- monoclinic hafnium dioxide, lanthanum substitutional on hafnium complexed with a tin substitutional on hafnium, charge 0, spin 1/2, about C1 symmetry, nucleus: Hf with 7 O at 2.00 to 2.34 Å, 2.17 Å from the atom with the most spin: PBEsol on HSE06 geometries (remark: the isotropic part lacks core polarization) ¹⁷⁷Hf Fermi contact hyperfine interaction -15.5 MHz, ¹⁷⁷Hf anisotropic hyperfine parameter b (A∥ = a + 2b) -0.71 MHz
- interstitial C near the interface of amorphous SiO2 on amorphous InGaZnO4, 1.4 Å into the amorphous InGaZnO4 from interface 2, bonded to 1 Ga + 2 O at charge +2, bonded to 2 O + 1 Zn at charge 0, Fermi level at the VBM of amorphous InGaZnO4, against graphite: DFT (r2SCAN) (remark: one site in one model; includes a wider rearrangement of the stack; not checked against measurements) E_f (q = +1) 1.39 eV
- R3m InGaZnO4 with I substituted for 1.56% of the O atoms (7.7×10²⁰ cm⁻³), Ga and Zn separated into different layers, periodic neutral dopants, 1Ga+3Zn neighbor site, undoped r2SCAN lattice parameters, w/o SOC: TASK on r2SCAN geometries (remark: not checked against measurements) n/ND 1
- interstitial H in amorphous In-Hf-Zn-O with an In:Hf:Zn atomic ratio of 3:1:2: HISS + transition-state theory with r2SCAN prefactors (remark: a learned potential made the glass; the activation energy is too high, to judge by measurements on In-Ga-Zn oxides) standard deviation over samples of the activation energy of the defect's diffusivity at charge +1, 100 to 400 °C 0.22 eV